DFT results

2H-PbI2 in P-3m1, no. 164, -3.6% biaxial strain in the (0001) plane
functional: PBE+D3(BJ)
electron effective mass: 0.30 m_0